Calculated properties

Task: estimate the r2SCAN result for Si_Mo substitutional defect at the coincidence-site interface of tetragonal-phase MoSi2(110) and N-terminated WC-structured TaN(0001) (substituting on the most open Mo site, one antisite atom per 0.71 nm², matched at 4:9 surface cells, rotated by 0.1°, TaN strained by 2.8% and 2.5%) (remark: not checked against measurements; an idealized interface, with no sites tried inside the TaN).
Answer: impurity segregation energy with respect to a substitutional lattice site in bulk MoSi2 (negative if bound) -4.17 eV